Simulation summary

According to r2SCAN+rVV10//rev-vdW-DF2, the (110) surface of HfSi (Pnma, #62) (outer planes as cut: Si/Si/Hf/Hf at depths of 0.0/0.3/0.7/1.2 Å, axes: 6.9 × 3.8 × 5.2 Å) (remark: not checked against measurements) has a surface formation energy (at mid-range chemical potentials) of 2.19 J m⁻².